DFT results

MoP₈ (C2/m) by DFT-r2SCAN -> net spin moment 0.00 μB per atom
SrRhF8 (P-1) by DFT-r2SCAN -> net spin moment 0.00 μB per atom
LiCeTl₄ (P3̄m1) by DFT-PBE -> net spin moment 0.00 μB per atom
ZrAl (P4/mmm) by DFT-r2SCAN -> net spin moment 0.00 μB per atom